| Compound | Space group | Functional | Remark | Mixing enthalpy with respect to R3m CoPd2Ni and R3m PtPd2Ni [meV per atom] |
|---|---|---|---|---|
| Ni2Pd4PtCo | R3m, No. 160 | PBEsol | doubtful: the cell and its end members may not have kept one structure | 1.080 |